Calculated properties

PBEsol gives Al4PAsSb2 (Cm) an average electron effective mass of 0.13 mₑ.
PBEsol predicts that ordered In0.4Ga0.6Sb (R3m, #160) has a volumetric mass density of 5.612 g/cc, an average distance from each atom to its closest neighbor of 2.692 angstrom, a cell parameter a of 4.439 angstrom, a lattice constant c of 54.48 angstrom and an average nearest-neighbor distance at the 4-coordinate Sb site of 2.722 angstrom.
PBE gives RbAsF6 (R-3, #148) a cell parameter a of 5.663 angstrom, a volumetric mass density of 3.165 g/cc, an average distance from each atom to its closest neighbor of 1.926 angstrom, a smallest first-neighbour distance of fluorine of 1.776 angstrom and a distance from F to its farthest first-shell neighbor of 1.776 angstrom.
PBEsol gives KCuVN2 (P-4m2, #115) (-1.5% biaxial (001) strain at constant perpendicular cell length) (remark: doubtful) a magnetic moment per atom of 0.1 μ_B/atom.
revPBE predicts that a two-dimensional crystal of MoZrS4 (in the HfZrS4 lattice) has a magnetic moment per atom of 0.3 μ_B/atom.
HSE06@PBE predicts that SnGe2N4 (Imma, #74) (+1% (001) biaxial strain) has a calculated band-gap energy of 1.7 eV.
SevenNet-0 (machine-learned potential) gives Al6P5As (P-4m2) an elastic constant C44 of 40.96 GPa.
WC predicts that a two-dimensional crystal of ordered W0.5Mo0.5Te2 (biaxially strained in plane by -1.6%) has a calculated band-gap energy of 1.2 eV.
GFN1-xTB (tight binding) predicts that GaAl5PAs5 (P3m1, #156) (-1.5% (0001) biaxial strain) has a mean atomic volume of 17 Å³/atom.
SevenNet-0 (machine-learned potential) gives NaAuC2N2 (R-3) an E_f of -0.1 eV per atom.
r2SCAN gives ordered Mg0.25Zn0.75O (Pmm2, #25) (-1.6% axial strain in the [100] direction) (remark: doubtful) a directionally averaged hole effective mass (harmonic mean) of 0.732 mₑ.
PET-OMat-S (machine-learned potential) gives Fe3Co8Pd (P2/m) a compression modulus of 172 GPa.